DFT results

- Si(100)-(2×1), with one NH2 and one H on each dimer, and every NH2 on the same side of the row versus amorphous SiO2 with 4.1 OH per nm², initial uptake of tricarbonyl(trimethylenemethane)ruthenium with no inhibitor, p_precursor = 10 Pa: transition-state theory on ωB97M-V//r2SCAN+rVV10 (no better than guessing on published processes) (remark: r2SCAN+rVV10 missed its lab check on sticking probabilities; first steps on ideal surfaces, not a film's selectivity; one patch of a glass that a learned potential made; the limits are for a further step that takes 1 s or no time; the reference surface relaxed to a lower form; the slab has a lower form; this approach missed its lab check on selectivity) lower limit of log10 of the uptake rate on nitrided Si over that on SiO2 at 150 °C -10.7, lower limit of log10 of the uptake rate on nitrided Si over that on SiO2 at 250 °C -7.8, lower limit of log10 of the uptake rate on nitrided Si over that on SiO2 at 350 °C -7.1, upper limit of log10 of the uptake rate on nitrided Si over that on SiO2 at 150 °C -8.0, upper limit of log10 of the uptake rate on nitrided Si over that on SiO2 at 250 °C -5.5, upper limit of log10 of the uptake rate on nitrided Si over that on SiO2 at 350 °C -2.5